Calculations on Zn on In's site next to interstitial F in bixbyite In2O3 (space group Ia-3) (charge -1, spin 1/2, on the In site with 6 O at a mean 2.18 Å, about C1 symmetry, nucleus: In with 1 F at 2.15 Å and 6 O at 2.15 to 2.28 Å, 2.2 Å from the atom with the most spin) with r²SCAN on HSE06 geometries (remark: the isotropic part lacks core polarization) yield an isotropic hyperfine coupling constant a_iso for ¹¹⁵In of -73.6 MHz and a b(¹¹⁵In) (A∥ = a + 2b) of -0.72 MHz.
With PBEsol on HSE06 geometries, we obtain for C on P's site next to Cd on In's site in zinc-blende InP (space group F-43m) (charge -1, spin 1/2, about C3v symmetry, nucleus: In with 1 C at 2.23 Å and 3 P at 2.59 to 2.61 Å, 2.23 Å from the atom with the most spin, mean of 3 alike) (remark: the isotropic part lacks core polarization) an isotropic hyperfine coupling constant a_iso for ¹¹⁵In of -130 MHz and a b(¹¹⁵In) (A∥ = a + 2b) of -1.33 MHz.
Calculations on Tc at the Ga position in IGZO (space group P2/m, monoclinic) (Ga and Zn ordered in rows, charge 0, spin 2, about Cs symmetry, nucleus: In with 6 O at 2.15 to 2.29 Å, 3.77 Å from the atom with the most spin) with r²SCAN on HSE06 geometries (remark: the isotropic part lacks core polarization) yield an isotropic hyperfine coupling constant a_iso for ¹¹⁵In of 14.0 MHz and a b(¹¹⁵In) (A∥ = a + 2b) of 0.78 MHz.
With DD-PBE0 on HSE06 geometries, we obtain for the In_Hf defect in o-hafnium dioxide (space group Pca21, orthorhombic) (charge 0, spin 1/2, about C1 symmetry, nucleus: In with 7 O at 2.07 to 2.47 Å, part of the defect, 2.47 Å from the atom with the most spin) (remark: a lower, rearranged state exists; the electron may be partly the host's own; the isotropic part lacks core polarization) an isotropic hyperfine coupling constant a_iso for ¹¹⁵In of -97.4 MHz and a b(¹¹⁵In) (A∥ = a + 2b) of 2.45 MHz.